Calculated properties

Within optB86b-vdW on r2SCAN geometries, Mo migration by the vacancy mechanism in Ni2Al3 (space group P-3m1) (on Al's site, paired with a vacancy of Al, rich limits set by the pure elements or spontaneous vacancies, ignoring other compounds) (remark: the same calculation in r2SCAN missed its lab check; diffusion in real samples may be far faster) is found to have a Q with thermal equilibrium vacancies (Ni-rich limit) of 2.69 eV and a Q with thermal equilibrium vacancies (Al-rich limit) of 3.72 eV.
V_Ga at the perfect basal screw dislocation in hexagonal GaN (space group P63mc) (Burgers vector 1/3⟨11-20⟩, line along ⟨11-20⟩, core structure: shuffle set, in the middle of a six-membered ring, one defect per 12.7 Å of line) was studied in HSE06 on r2SCAN geometries (remark: not checked against measurements), where its (+3/0) transition level above the bulk valence band maximum for the defect in bulk material equals 0.82 eV, its (0/-1) transition level above the bulk valence band maximum for the defect in bulk material equals 1.46 eV, its (-1/-2) transition level above the bulk valence band maximum for the defect in bulk material equals 1.95 eV and its (-2/-3) transition level above the bulk valence band maximum for the defect in bulk material equals 2.08 eV.
Ca_Al–H_i in corundum (Al2O3) (charge +1, spin 1/2, about C1 symmetry, nucleus: Ca with 7 O at 2.08 to 2.89 Å and 1 H at 2.15 Å, part of the defect, 3.99 Å from the atom with the most spin) was studied in DD-PBE0 on HSE06 geometries (remark: the isotropic part lacks core polarization), where its a_iso for calcium-43 equals -13.8 MHz and its anisotropic ⁴³Ca hyperfine constant b (A∥ = a + 2b) equals -3.17 MHz.
the reaction Rh(acac)(cod)* + O* → Rh(cyclo[CCH2CH2CHCHCH2CH2CH])(acac)* + OH* on Rh(211) (acac: acetylacetonate, cod: 1,5-cyclooctadiene) was studied in r2SCAN+rVV10//rev-vdW-DF2 (remark: this method puts whole depositions too far uphill; an adsorbate's ring lies on the surface, and has nearly left its metal; the slab's lower magnetic state isn't used), where its reaction energy at infinite separation of the adsorbed species equals -0.58 eV.
the gas-phase protolysis Pt(CH3)3Cp + PH3 → Pt(CH3)2(PH2)Cp + CH4 was studied in r2SCAN-D4//ωB97X-D3(BJ) (remark: the same calculation in ωB97M-V missed its lab check on transition metals' reaction enthalpies), where its heat of reaction ΔH at 298 K equals -90.8 kJ mol⁻¹.
Hf_Al–V_N in w-AlN (charge +1, spin 1/2, about Cs symmetry, nucleus: Al with 4 N at 1.87 to 1.90 Å, 3.28 Å from the atom with the most spin, mean of 2 alike) was studied in r2SCAN on HSE06 geometries (remark: the isotropic part lacks core polarization), where its ²⁷Al isotropic hyperfine coupling constant equals 10.3 MHz and its axial part b of the aluminum-27 hyperfine interaction (A∥ = A_iso + 2b) equals 0.89 MHz.
Within rev-vdW-DF2 on r2SCAN+rVV10 geometries, the reaction Ti-O + NH3 → Ti-NH2 + H-O of one molecule with one Ti-O bond in TiSi2O6 in the amorphous state (search over bonds of this kind, lowest result) (remark: barely checked against measurements; a learned potential made the glass; probably about 0.2 eV too low, to judge by coupled cluster on molecules; the search is unsure in glasses with a metal; a higher saddle may lie on the way) is found to have a transition-state energy relative to the gas-phase molecule and pristine glass of 0.10 eV.
An unsupported 5.12-nm-thick nanosheet with (111) faces, made of cubic Ir (space group Fm-3m) (23-monolayer film, J ∥ [1-21], 300 K) was studied in PBEsol on rescaled r2SCAN geometries (remark: not checked against measurements), where its width-normalized ballistic conductance at ΔE_F = -0.2 eV equals 113 G₀/nm, its width-normalized ballistic conductance at ΔE_F = -0.1 eV equals 111 G₀/nm, its width-normalized ballistic conductance at ΔE_F = +0.1 eV equals 109 G₀/nm and its width-normalized ballistic conductance at ΔE_F = +0.2 eV equals 110 G₀/nm.
Within r2SCAN+rVV10 on rescaled rev-vdW-DF2 geometries, Si-terminated IrSi(011) with one Ir atom 0.6 Å below the surface replaced by Zr (off-site relaxation of Zr, indices for a cell with b < a < c) (remark: the same calculation in rev-vdW-DF2 missed its lab check on pure metals) is found to have a formation energy of substitutional Zr on the Ir site (referenced to the elemental solids) of -0.11 eV.
the activated complex in the gas-phase protolytic reaction between WF6 and HBr that yields WBrF5 and HF (reaction path with 2S+1 = 1) was studied in ωB97X-D3(BJ), where its length of the W-F bond being cleaved equals 2.05 angstrom, its breaking-bond W-F MBO equals 0.62, its length of the H-Br bond being cleaved equals 1.58 angstrom, its breaking-bond H-Br MBO equals 0.64, its length of the forming W–Br bond equals 2.81 angstrom and its W–Br Mayer bond order (forming bond) equals 0.54.
the decomposition of *SiCl2CH2CHCH2 to *CH2CHCH2 and *SiCl2 over CoSi2(110) was studied in non-spin-polarized r2SCAN+rVV10//rev-vdW-DF2 (remark: the same calculation in rev-vdW-DF2 missed its lab check; these minima needn't be the lowest), where its forward barrier height from the neighboring reactant-side minimum to the saddle point equals 0.876 eV and its intrinsic reverse barrier from the local minimum adjoining the transition state on the product side equals 0.029 eV.
The Mn_Sr defect in tausonite (SrTiO3) was studied in HSE06 hybrid DFT (remark: this method missed its lab check on levels), where its E_ZPL (hole capture, initial charge 0) equals 1.83 eV, its Franck–Condon shift for hole capture at charge 0 equals 1.73 eV and its classical barrier for nonradiative hole capture in charge state 0 equals 0.00 eV.
Within LAK with a full core hole on r2SCAN geometries, an O atom (neighbours Ga at 1.82 Å (which has 4 O), Ga at 1.88 Å (4 O), In at 2.11 Å (5 O)) in amorphous In-Ga-Zn oxide (In:Ga:Zn = 1:3:2) (defect-free, quenched sample 6, 1 eV broadening, energy scale calibrated to ZnO's measured peak) (remark: not checked against measurements; a learned potential made the glass) is found to have an O K-edge absorption intensity at the top of peak 1 of 4 (as a cross section) of 1.09 Mb, an O K-edge XAS intensity at the top of peak 2 of 4 (as a cross section) of 0.79 Mb, a peak absorption cross section σ_peak at the oxygen K edge (3rd peak out of 4) of 0.58 Mb and a cross section at the 4th of 4 maxima in the O K-edge XANES of 0.37 Mb.
The Ag_Ge defect in tetragonal GeO2 (charge 0, spin 1/2, about D2h symmetry, nucleus: O with 2 Ge at 1.82 Å and 1 Ag at 2.05 Å, 2.05 Å from the atom with the most spin, mean of 2 alike) was studied in HSE06 hybrid DFT, where its oxygen-17 hyperfine interaction tensor eigenvalue closest to zero equals -84.5 MHz, its ¹⁷O A-tensor eigenvalue of intermediate magnitude equals -85.3 MHz, its largest-magnitude principal value of the ¹⁷O hyperfine tensor equals -175 MHz and its core-polarization contribution to the ¹⁷O isotropic hyperfine coupling constant equals 23.9 MHz.
Within HISS, V_O–V_O in ordered Hf0.5Zr0.5O2 (space group Pc) (on the O site with 2 Hf + 2 Zr neighbours at a mean 2.19 Å and the O site with 2 Hf + 2 Zr neighbours at a mean 2.19 Å, net spin 1 μB at charge -1 and 0 μB at charge -2, metastable configuration at charge -2) (remark: one charge is never the lowest (negative U); this method missed its lab check) is found to have a (−/2−) charge transition level above the VBM of 5.91 eV and a (−/2−) charge transition level below the CBM of 0.59 eV.
F on N's site with added H near the interface of SiO2 on the polar faces of GaN (3.2 Å into the GaN from its (0001) gallium-face interface with SiO2 (interface 1)) was studied in HISS (remark: one site in one model; a metastable level in HSE06; an unsure charge correction; its depth differs with its charge; the same calculation in HSE06 missed its lab check), where its E_t − E_v (+3/+2), GaN equals 3.57 eV.
Within HSE06 on r2SCAN geometries, an O atom (bonded to 3 In at 2.05 to 2.12 Å) in amorphous indium gallium zinc oxide with an atomic ratio of In:Ga:Zn = 10:1:1 (defect-free, melt-quenched sample 5) (remark: such values missed their lab check; a learned potential made the glass) is found to have a C_Q(¹⁷O) of 4.56 MHz.
the gas-phase dissociation SiF3(hmds)⁻ → SiF2(hmds) + F⁻ (hmds: bis(trimethylsilyl)amido) was studied in ωB97M-V//ωB97X-D3(BJ) (remark: not checked against measurements; the ion is at best metastable; a dipole-bound anion wouldn't show in this basis), where its dissociation energy D_0 equals 2.95 eV.
the reaction ScCp3(g) + 1/2 Si2H6(g) → ScSi(s) + 3 CpH(g) was studied in CCSD(T) with measured sublimation enthalpies and rev-vdW-DF2's formation energy of the solid, where its ΔH_298K for the reaction equals 1.56 eV.
Be_i at the As-terminated core of the 30° Shockley partial in cubic BAs (space group F-43m) (Burgers vector 1/6⟨112⟩, line along ⟨110⟩, glide plane (111), core structure: glide set, with its core atoms paired along the line, one defect per 13.5 Å of line) was studied in HSE06 on r2SCAN geometries (remark: not checked against measurements), where its most stable charge state at the dislocation core with the Fermi level at mid-gap equals 0.00 e, its equilibrium charge state q in the bulk for E_F = E_VBM + E_g/2 equals 2 e, its ε(0/-2) − E_VBM,bulk at the core equals 1.03 eV, its (+2/+1) transition level above the bulk valence band maximum for the defect in bulk material equals 1.26 eV and its (+1/0) transition level above the bulk valence band maximum for the defect in bulk material equals 1.63 eV.
Within harmonic transition-state theory on optB88-vdW//rev-vdW-DF2, the CO2* → CO* + O* step on a θ-CuAl2(101) slab with mixed Al/Cu termination (remark: the same calculation in rev-vdW-DF2 missed its lab check on barriers; the surface itself rearranges) is found to have a log10 of the rate constant of the forward reaction in s⁻¹ at 200 °C of 6.8, a log10 of the rate constant of the forward reaction in s⁻¹ at 300 °C of 8.0, a log10 of the rate constant of the forward reaction in s⁻¹ at 400 °C of 8.8, a log10 of the reverse reaction rate per site in s⁻¹ at unit coverages and 300 °C of -1.1 and a log10 of the reactive uptake coefficient per gas-surface collision at T = 300 °C of -1.4.
The Ni_Si defect in sinoite (Si2N2O) (N↑ − N↓ equivalent to 4 μB at q = 0 and 3 μB at q = -1) was studied in HISS (remark: the spin is unsure; such values missed their lab check), where its lattice relaxation energy in charge state 0, starting from the relaxed structure of charge state -1 equals 0.90 eV, its dimensionless Huang–Rhys coupling constant S for the defect relaxing in charge state 0 from its charge -1 geometry equals 13, its effective phonon frequency ħΩ for charge state 0 in the 0/-1 configuration coordinate diagram equals 58 meV, its lattice relaxation energy in charge state -1, starting from the relaxed structure of charge state 0 equals 1.00 eV, its dimensionless Huang–Rhys coupling constant S for the defect relaxing in charge state -1 from its charge 0 geometry equals 13 and its effective phonon frequency ħΩ for charge state -1 in the 0/-1 configuration coordinate diagram equals 65 meV.
Within r2SCAN+rVV10, hydroxylated bixbyite Y2O3(111) [3.1 bridging OH nm⁻², 3.1 OH nm⁻² → Br] (1.94 nm² supercell) is found to have an initial-state mean Bader charge of the surface yttrium atoms that go on to bond 1 added Br of 2.22 e, a mean Bader charge of surface Y bonded to 1 added Br, after modification of 2.20 e, a ⟨d(Y–O)⟩ of the intact back bonds before modification for surface Y bonded to 1 of the added Br atoms of 2.277 angstrom and a mean d(Y–O) of intact back bonds, post-modification, surface Y with 1 added Br of 2.267 angstrom.
A Ga atom (bonded to 5 O; 3.97 Å from the defect) at an O vacancy (charge +2; the missing O was bonded to 1 In and 2 Ga; nearest metals Ga at 2.2 Å, In at 2.3 Å, Ga at 2.7 Å, Ga at 2.9 Å and Ga at 3.3 Å) in amorphous indium-gallium oxide (1:5 In:Ga) was studied in LAK on r2SCAN geometries (remark: such values missed their lab check; a learned potential made the glass), where its nuclear quadrupole coupling constant C_Q of ⁷¹Ga equals -8.2 MHz.
Within r2SCAN meta-GGA, the Li_Ir defect in cubic IrAl (space group Pm-3m) (remark: not checked against measurements; the ideal crystal is unstable in this method; may not be converged with the cell's size) is found to have a heat of solution of lithium (references: bulk Li and bulk Ir) of 0.57 eV.
An O atom (bonded to 1 In, 1 Ga and 1 Zn; 2.71 Å from the defect) at an O vacancy (charge 0; the missing O was bonded to 1 In, 2 Ga and 1 Zn; nearest metals In at 1.6 Å, Ga at 1.6 Å, Ga at 2.7 Å, Zn at 3.1 Å and Ga at 3.2 Å) in amorphous In-Ga-Zn oxide (In:Ga:Zn = 3:2:1) was studied in r2SCAN meta-GGA (remark: such values missed their lab check; a learned potential made the glass; the structure isn't a minimum in HSE06), where its C_Q(¹⁷O) equals 5.76 MHz and its η (EFG) equals 0.24.
the addition channel of the gas-phase OsO4 + CH3OH reaction leading to OsO3(CH3O)(OH) was studied in ωB97X-D3(BJ), where its first reactant's Hirshfeld charge on osmium equals 0.97 e, its r(H-O) for the reacting bond of reactant 2 equals 0.96 angstrom and its MBO of the reacting H–O bond in reactant 2 equals 0.98.
Within ωB97M-V/C-PCM//B3LYP-D4, HF-assisted peracetic acid oxidation of the Si–H bond in Si(SiH3)(OH)2-H in water (Si cluster model) (stepwise oxidation mechanism, with 3 additional explicit waters, etchant as a preformed complex at 1 M) (remark: this method missed its lab check) is found to have a maximum Gibbs energy rise from the reactants or any minimum to a later transition state at 25 °C of 108.9 kJ mol⁻¹ and a per-bond log10 TST rate (rate in s⁻¹) for 1 M preassociated etchant at T = 25 °C of -6.3.
Ru(CH3C(CH)CHC(CH2)CH3) adsorbed on Ru(10-15) precovered with 13.3 O per nm² (1.35 nm² cell) was studied in RPBE//rev-vdW-DF2 (remark: the same calculation in rev-vdW-DF2 missed its lab check on clean surfaces; the layer rearranges into a higher form than its reference, and a lower one may exist; the search may have missed a lower arrangement of the layer; it binds differently on the clean surface), where its E_ads − E_ads(clean surface), positive if weaker equals 2.74 eV.
Within r2SCAN meta-GGA, a pair of substitutional tantalum (replacing molybdenum) and interstitial nitrogen atoms in cubic Mo (space group Im-3m) (separated by 1.96 Å, 4 host atoms adjacent to both, 5 Mo around N, 108-site supercell) (remark: not checked against measurements) is found to have a binding energy (positive for attraction) of -0.080 eV.
Within transition-state theory on rev-vdW-DF2 with r2SCAN+rVV10's prefactor, a single Pd adatom on Si(111), with one H on each top Si atom (remark: the same calculation in r2SCAN+rVV10 missed its lab check on barriers; the adatom is metastable, as it's lower once it enters or rearranges the surface; it lies within the top layers, so is no ordinary adatom; the saddle lies beneath the surface; only a scale, as the barrier is under 3 kT) is found to have a Γ_hop per path in the easiest direction at 400 °C of 2.1e+11 s⁻¹.
An O atom (bonded to 1 Ga and 3 Zn; 3.16 Å from the defect) at an O vacancy (charge 0; the missing O was bonded to 2 Ga and 1 Zn; nearest metals Ga at 1.6 Å, Zn at 1.7 Å, Ga at 2.8 Å, Zn at 3.0 Å and Ga at 3.2 Å) in amorphous gallium-zinc oxide (1:1 Ga:Zn) was studied in HSE06 on r2SCAN geometries (remark: such values missed their lab check; a learned potential made the glass; the sign means little, as η is near 1), where its C_Q(¹⁷O) equals 3.40 MHz.